Simulation summary

Zr2InB2 in Cmmm; GGA-PBEsol; lowest q = 0 optical phonon frequency ν_opt (minus sign if imaginary): 123.0 cm⁻¹
CsRbThSrS4 in P2/m; HSE; lowest q = 0 optical phonon frequency ν_opt (minus sign if imaginary): 48.22 cm⁻¹